DFT results

When the initial uptake of bis(ethylcyclopentadienyl)ruthenium after the inhibitor diethyl sulfide (100 Pa; a layer with a one-molecule gap in each cell wherever it stays) on bare Ru(0001) vs. amorphous Si₃N₄, NH₂ and NH densities 4.3 and 4.3 nm⁻² (precursor pressure at the surface 10 Pa) is calculated with transition-state theory on rev-vdW-DF2//r2SCAN+rVV10 (no better than guessing on published processes) (remark: this method missed its lab check on sticking probabilities; first steps on ideal surfaces, not a film's selectivity; one patch of a glass that a learned potential made; the slab has a lower form; this approach missed its lab check on selectivity; uptake on Ru(0001) is rough; uptake on Si3N4 is rough), the lg of the substrate-to-substrate uptake rate ratio, Ru(0001) divided by Si₃N₄, T = 150 °C is 22.8, the lg of the substrate-to-substrate uptake rate ratio, Ru(0001) divided by Si₃N₄, T = 250 °C is 18.5 and the lg of the substrate-to-substrate uptake rate ratio, Ru(0001) divided by Si₃N₄, T = 350 °C is 15.5.